formula & case & functional & result \\
\hline
gaseous Mo(CO)5(thf)⁺ & doublet, cation of: pentacarbonyl(tetrahydrofuran)molybdenum & ωB97X-D3(BJ) & highest Hirshfeld spin population on one carbonyl ligand 0.12; Hirshfeld spin population on the tetrahydrofuran ligand 0.06 \\
gaseous Ni(CO)2(NCMe)⁻ & doublet, anion of: (acetonitrile)dicarbonylnickel & ωB97X-D3(BJ) & highest Hirshfeld spin population on one carbonyl ligand 0.33; Hirshfeld spin population on the acetonitrile ligand 0.27 \\